First-principles data

crystal & symmetry & system & theory & result \\
\hline
Mg4Pt2PdAg & R-3m & - & GGA-PBEsol & lowest zone-center optical phonon frequency (negative if imaginary) 70.10 cm-1 \\
Li2SrSe2 & P-3m1 & neutral Se vacancy, 30-atom cell & PBEsol0 & calculated gap between the highest occupied and lowest unoccupied levels 2.062 eV \\